DFT results

r2SCAN gives Ga2GeO5 [Cmcm] a ΔE(VB1–VB2) of 0.00 eV.